DFT results

Au2RuBr6 (space group R-3) was studied in r²SCAN+rVV10, where its largest spin moment on one atom equals 0.701 μB. VGaF<sub>6</sub> (space group R-3) (+0.75% biaxial strain in the (0001) plane) was studied in PBEsol, where its largest spin moment on one atom equals 1.613 μB, its energy relative to the unstrained cell equals 0.169 meV/atom and its mean in-plane stress, positive in tension equals 0.283 GPa. Within OFR2, Mn<sub>2</sub>SnS<sub>4</sub> (space group Cmmm) is found to have a largest spin moment on one atom of 4.286 μB. Within HSE06, Cu<sub>6</sub>SiO<sub>8</sub> (space group F-43m) is found to have a largest spin moment on one atom of 0.662 μB. Within HSE06, Ba<sub>2</sub>V<sub>3</sub>O<sub>9</sub> (space group P2<sub>1</sub>) (+0.75% uniaxial strain along [001]) is found to have a largest spin moment on one atom of 0.781 μB, an energy relative to the unstrained cell of 0.263 meV/atom and a uniaxial stress, positive in tension of 0.803 GPa. Within HSE06, SrRuTeO6 (space group P312) (-2.4% uniaxial strain along [0001], other dimensions held) is found to have a largest spin moment on one atom of 1.334 μB, an energy relative to the unstrained cell of 2.866 meV/atom and a uniaxial stress, positive in tension of -2.745 GPa. Mn<sub>2</sub>CdHgS<sub>3</sub>Se (space group Pm) (on the lattice of Zn2CdHgS3Se) was studied in r²SCAN, where its largest spin moment on one atom equals 4.350 μB. CaVZnF<sub>6</sub> (space group P312) (+2.4% biaxial strain in the (0001) plane) was studied in CAM-B3LYP, where its largest spin moment on one atom equals 2.462 μB, its energy relative to the unstrained cell equals 4.954 meV/atom and its mean in-plane stress, positive in tension equals 2.501 GPa. LiSrCuF<sub>6</sub> (space group P312) (+2.25% uniaxial strain along [1-100]) was studied in PBEsol+SOC, where its largest spin moment on one atom equals 1.084 μB and its largest orbital moment on one atom, in size equals 0.094 μB. AcCuF<sub>6</sub> (space group C2/m) was studied in PBEsol+SOC, where its largest spin moment on one atom equals 1.060 μB and its largest orbital moment on one atom, in size equals 0.097 μB. Within HSE06+D3, VSeBr (space group P21/m) (at 6 GPa) is found to have a largest spin moment on one atom of 2.072 μB. Within HSE06, Ni<sub>2</sub>BiPO<sub>7</sub> (space group Cm) (on the lattice of Ni2VPO7) is found to have a largest spin moment on one atom of 1.742 μB.